Simulation summary

compound; space group; theory; formation enthalpy [eV per atom]; measured
Hg4O2TeS; Cm; MACE-MPA-0 (machine-learned potential); -0.22; -
Sn2Si5C; Cmm2; PET-OMat-S (machine-learned potential); 0.33; -
Al2B; P63/mmc; RPA@r2SCAN; 0.15; -
Cu3SbS4; P-43m; SevenNet-l3i5 (machine-learned potential); -0.23; Cu3SbS4 (I-42m): formation enthalpy -200 kJ/mol (298 K, EMF)
Sc2Pd2Zn; Immm; r2SCAN; -0.78; -
La4S2TeSeH4; C2/m; PET-OMAD-S (machine-learned potential); -1.41; -
MoTa2V3C6; P4mm; SevenNet-0 (machine-learned potential); -0.43; -
In3BSbAs3; Amm2; LDA; 0.05; -